Computed values

| Formula | Symmetry | Theory | Density-of-states mass md* for holes [m_0] | Effective density of states in the valence band at room temperature [cm^-3] | ΔE(VB1–VB2) [eV] |
|---|---|---|---|---|---|
| MgPbAt4 | C2/m | r²SCAN+rVV10 | 0.94 | 2.3e+19 | 0.46 |